Simulation summary

SrBe2P2 (I4/mmm)
functional: DFT-HSE06
computed band gap: 1.31 eV

Hf3NbCN3 (#71)
functional: r²SCAN+SOC
computed band gap: 0.00 eV